Computed values

## CaYPd2 (P4/mmm)
r2SCAN results
electronic density of states at the Fermi level N(EF): 0.46 per eV per atom